{"compound": "Hf3Fe2Ni", "space_group": "#123", "method": "r²SCAN", "atomic volume [Å^3/atom]": 15.4}
{"compound": "copper aluminum ditelluride", "space_group": "#166", "method": "PBEsol", "Debye temperature from elastic constants [K]": 260.9, "measured": "CuAlTe2 (chalcopyrite, I-42d): Debye temperature 303 K"}